Calculated properties

When the (010) face of ZnMg<sub>2</sub>O<sub>3</sub> [Ama2] (t<sub>film</sub> = 7.9 Å) is calculated with r²SCAN+D3(BJ)-ATM, the CBM depth below vacuum is 3.1 eV.
When the (11-20) face of LuCsTe<sub>2</sub> [P6<sub>3</sub>/mmc] (t<sub>film</sub> = 4.4 Å) is calculated with HSE06, the CBM depth below vacuum is 2.3 eV.
We ran PBEsol on the (11-20) face of Zn<sub>3</sub>Hg<sub>2</sub>Se<sub>2</sub>Te<sub>3</sub> [R3m] (t<sub>film</sub> = 6.5 Å) and found that its CBM depth below vacuum is 4.1 eV.
We ran sX-LDA on the (11-20) face of BiCsSTe [R3m] (t<sub>film</sub> = 6.5 Å) and found that its CBM depth below vacuum is 3.5 eV.
When the (11-20) surface of MgZn3Se3Te [P3m1] (8.2 Å film) is calculated with HISS, the CBM depth below vacuum is 3.2 eV.
When the (11-20) face of SnHgS [P3m1] (t<sub>film</sub> = 7.9 Å) is calculated with HSE12, the CBM depth below vacuum is 3.4 eV.
When the (110) face of zirconium germanate (ZrGeO<sub>4</sub>) [I4<sub>1</sub>/amd] (t<sub>film</sub> = 9.5 Å) is calculated with r²SCAN+rVV10, the CBM depth below vacuum is 3.8 eV.
When the (001) face of IrAsTe [P2<sub>1</sub>/c] (t<sub>film</sub> = 12.4 Å) is calculated with LAK, the CBM depth below vacuum is 4.5 eV.
When the (100) face of MgRbSb [P4/nmm] (t<sub>film</sub> = 21.8 Å) is calculated with TM, the CBM depth below vacuum is 2.4 eV.
We ran PBEsol on a (010) thin film of InTl<sub>4</sub>I<sub>5</sub> (thickness ~10 Å, Au replacing the outermost In atoms) and found that its CBM depth below vacuum is 3.9 eV.
We ran HISS on a nanosheet of CaFAt and found that its CBM depth below vacuum is 2.1 eV.
We ran HISS on the (11-20) surface of CdZn4S2Se3 [R3m] (7.9 Å film) and found that its CBM depth below vacuum is 3.5 eV.
We ran LDA on a (101) film of CdO (about 10 Å thick, with Hg for the outermost Cd) and found that its CBM depth below vacuum is 5.4 eV.
We ran r²SCAN+D3(BJ) on the (100) face of barium zincate (BaZnO<sub>2</sub>) [Pna2<sub>1</sub>] (t<sub>film</sub> = 6.3 Å) and found that its CBM depth below vacuum is 1.0 eV.
We ran LDA on a nanosheet of BiSb<sub>2</sub>GaSe<sub>6</sub> and found that its CBM depth below vacuum is 5.0 eV.
When the (010) face of double perovskite YSr<sub>2</sub>SbO<sub>6</sub> (t<sub>film</sub> = 8.8 Å) is calculated with PBEsol, the CBM depth below vacuum is 3.5 eV.
When the (100) surface of MgHg4Se5 [I-4m2] (8.7 Å film) is calculated with BEEF-vdW, the CBM depth below vacuum is 4.9 eV.
We ran r²SCAN+rVV10 on a nanosheet of InAgP<sub>2</sub>Se<sub>6</sub> [P-31c] (4-layer stack) and found that its CBM depth below vacuum is 4.6 eV.
We ran PBEsol on the (100) surface of AgCl [P42/mnm] (7.1 Å film) and found that its CBM depth below vacuum is 4.5 eV. Measurements on AgCl (Fm-3m) find an electron affinity of 3 eV.
We ran r²SCAN on the (100) face of cadmium selenide (CdSe) [P4<sub>2</sub>/mnm] (t<sub>film</sub> = 11.1 Å) and found that its CBM depth below vacuum is 4.4 eV. In the lab, CdSe (hexagonal, P63mc) shows an electron affinity of 4.95 eV.
We ran HISS on the (010) face of TlLi<sub>2</sub>Cl<sub>3</sub> [Immm] (t<sub>film</sub> = 5.1 Å) and found that its CBM depth below vacuum is 2.2 eV.
When the (100) face of Ag<sub>2</sub>TeI<sub>4</sub> [I4/m] (t<sub>film</sub> = 8.0 Å) is calculated with HSE06, the CBM depth below vacuum is 4.5 eV.
We ran r²SCAN on the (110) surface of K2ZrF6 [C2/c] (11.3 Å film) and found that its CBM depth below vacuum is 0.9 eV.
We ran HSE06 on the (001) surface of MgIn4Ga4 [I4/mmm] (4.7 Å film) (remark: doubtful) and found that its CBM depth below vacuum is 4.1 eV.
We ran LDA on the (101) face of rubidium calcium chloride (RbCaCl<sub>3</sub>) [P4/mbm] (t<sub>film</sub> = 6.5 Å) and found that its CBM depth below vacuum is 1.7 eV.
We ran PBEsol on the (100) face of ZnSr<sub>2</sub>Sb<sub>2</sub> [Cmc2<sub>1</sub>] (t<sub>film</sub> = 6.9 Å) and found that its CBM depth below vacuum is 3.4 eV.
When a sheet of Hf4S4TeSe3 is calculated with PBEsol, the CBM depth below vacuum is 5.1 eV.
We ran rev-vdW-DF2 on the (100) surface of Na2CN2 [C2/m] (9.5 Å film) and found that its CBM depth below vacuum is 2.1 eV.
When the (10-10) surface of LiSnS2 [R-3m] (8.7 Å film) is calculated with r²SCAN, the CBM depth below vacuum is 4.4 eV.
When the (001) face of TiZr<sub>2</sub>O<sub>6</sub> [P4<sub>2</sub>/mnm] (t<sub>film</sub> = 14.1 Å) is calculated with HSE06, the CBM depth below vacuum is 1.5 eV.
We ran HSE06 on the (111) face of CrSc<sub>2</sub>H<sub>6</sub> [Fm-3m] (t<sub>film</sub> = 15.0 Å) and found that its CBM depth below vacuum is 2.0 eV.
When the (11-20) surface of CeTi2O6 [P-31m] (10.1 Å film) is calculated with HSE12, the CBM depth below vacuum is 4.1 eV.